Simulation summary

According to WC, P<sub>C</sub> (site 3 of 4) in ordered Sn<sub>0.25</sub>Ge<sub>1.75</sub>C (space group P3m1, #156) (25% P substitution) has a density of states within about 0.4 eV of the Fermi level of 0.277 states/eV per atom.
At the DFT (PBEsol) level, neutral Ge<sub>Si</sub> (site 1 of 2) in ordered Sn<sub>0.125</sub>Ge<sub>0.625</sub>Si<sub>0.25</sub> (space group P3m1, #156) (32-atom supercell, elemental reference states) shows a defect formation energy of -0.06 eV.
According to DFT (PBE), the (110) facet of TaVC<sub>2</sub> (tantalum vanadium carbide) (space group P4/mmm, #123) (8.7-Å-thick slab) has a surface energy of 1.32 J/m².
At the DFT (PBE) level, K2NiF6 (space group Fm-3m) shows a computed band gap of 1.80 eV.
At the DFT (r2SCAN) level, thortveitite-type Mg<sub>2</sub>As<sub>2</sub>O<sub>7</sub>(110) (15.3-Å-thick slab) (remark: doubtful: the cells may differ in a second way, such as a distortion that only some of them made, so their differences needn't come from the stated change) shows a surface energy of 0.62 J/m².
At the DFT (PBEsol) level, ordered Hf<sub>0.5</sub>ZrTi<sub>0.5</sub>N(010) (space group Amm2, #38) (3.8-Å-thick slab) shows a computed band gap of 0.00 eV.
According to DFT (PBE), the (110) facet of CrB<sub>4</sub> (chromium boride) (space group Immm, #71) (7.3-Å-thick slab) (remark: doubtful) has a work function of 5.21 eV.
According to DFT-LDA, Cd substituting for In in NaInF4 (space group R-3m) (1 in 4) (remark: doubtful: it includes the strain energy of another functional's geometry) has a substitution energy of 3.93 eV.
At the DFT (PBEsol) level, ordered PbS<sub>0.5</sub>Te<sub>0.5</sub> (space group C2/m, #12) shows a lattice constant a of 7.507 Å, a lattice constant b of 13.22 Å, a lattice constant c of 7.538 Å, a density of 8.118 g/cm³, a mean distance to the nearest neighbour of 2.975 Å and a β of the conventional cell of 109.6 °.
At the DFT (PBEsol) level, a (101)-oriented slab of intermetallic NiFe (~8 Å thick) shows a density of states within about 0.2 eV of the Fermi level of 0.924 states/eV per atom, a spin polarisation near the Fermi level of -63.34 % and a largest spin moment on one atom of 2.850 μB.
According to DFT (PBE), the (11-20) facet of LiScS<sub>2</sub> (lithium scandium sulfide) (space group P-6m2, #187) (8.7-Å-thick slab) has an electron affinity of 3.50 eV.
According to DFT (PBEsol), Si<sub>C</sub> (next to 4 Nb and 2 Ta) in ordered Ta<sub>1.5</sub>Nb<sub>1.5</sub>CN<sub>2</sub> (space group Cm, #8) (25% Si substitution) has a density of states within about 0.4 eV of the Fermi level of 0.369 states/eV per atom.
At the DFT-LDA level, a (110)-oriented slab of intermetallic RuAl (t ≈ 12 Å, outermost Al atoms replaced with Ti) shows a mean distance to the nearest neighbour of 2.528 Å, a height between the outermost atoms of 10.43 Å and a distance from a replaced site to the nearest atom of the rest of the film of 2.510 Å.
At the MACE-MPA-0 (machine-learned potential) level, L12 MnPt<sub>3</sub>(111) (space group Pm-3m, #221) (20.1-Å-thick slab) shows a surface energy of 1.69 J/m².
Experiment gives SnO2 (P42/mnm) an electron affinity of 4.8 eV. At the DFT (PBEsol) level, the (001) facet of cassiterite (SnO<sub>2</sub>) (6.4-Å-thick slab) shows an electron affinity of 6.05 eV.
At the MACE-MPA-0 (machine-learned potential) level, SnPbS2 (space group P4/mmm) shows a volume of 26.2 Å³ per atom.